gaseous ZnCl2(PMe3), name: dichloro(trimethylphosphine)zinc by ωB97M-V//ωB97X-D3(BJ) → Cl(3p) character of the hole left by vertical ionisation 47 %, P(3p) character of the hole left by vertical ionisation 30 %, P(3s) character of the hole left by vertical ionisation 6 %, Zn(3d) character of the hole left by vertical ionisation 5 %, C(2p) character of the hole left by vertical ionisation 5 %, H(1s) character of the hole left by vertical ionisation 5 %
gaseous MoF2Cl4, name: tetrachlorodifluoromolybdenum by ωB97M-V//ωB97X-D3(BJ) → Cl(3p) character of the hole left by vertical ionisation 100 %, hole-orbital RMS radius (vertical ionisation) 2.1 Å
gaseous ZrCl4(PH3), name: tetrachloro(phosphine)zirconium by ωB97M-V//ωB97X-D3(BJ) → Cl(3p) character of the hole left by vertical ionisation 54 %, P(3p) character of the hole left by vertical ionisation 32 %, P(3s) character of the hole left by vertical ionisation 7 %, H(1s) character of the hole left by vertical ionisation 4 %, hole-orbital RMS radius (vertical ionisation) 2.5 Å
gaseous AuCl(NH3), name: amminechlorogold by ωB97M-V//ωB97X-D3(BJ) → Cl(3p) character of the hole left by vertical ionisation 75 %, Au(5d) character of the hole left by vertical ionisation 23 %, hole-orbital RMS radius (vertical ionisation) 1.6 Å